Calculated properties

Crystal; Symmetry; System; Theory; Deformation potential constant E1 for electrons [eV]
triclinic Be2GeO4; #2; temperature: 300, bands: hse06, carriers: electrons, doping: 19; strained cells' levels (r2SCAN, without spin-orbit coupling); 4.6
NaLuSe2; R-3m; -; strained cells' levels (r2SCAN, without spin-orbit coupling); 3.1
B1 ZnO; -; temperature: 300, bands: hse06, carriers: electrons, doping: 19; strained cells' levels (r2SCAN, without spin-orbit coupling); 6.9
orthorhombic AgLuSe2; #19; temperature: 300, bands: hse06, carriers: electrons, doping: 19; strained cells' levels (r2SCAN, without spin-orbit coupling); 1.2
CaAl2Si2-type BaMg2As2; P-3m1; temperature: 300, bands: hse06, carriers: electrons, doping: 19; strained cells' levels (r2SCAN, without spin-orbit coupling); 2.7
orthorhombic Mg2GeO4; #74; temperature: 300, bands: hse06, carriers: electrons, doping: 19; strained cells' levels (r2SCAN, without spin-orbit coupling); 5.3